monoclinic CrVO₃(OH) [#4] | r²SCAN+U+rVV10 | enthalpy of formation -2.14 eV/atom
orthorhombic copper zinc silicon sulfide | derived from the RPA on formation and cohesion (on PBEsol's orbitals) | random-phase approximation (RPA) formation energy E_f normalized per S atom -1.37 eV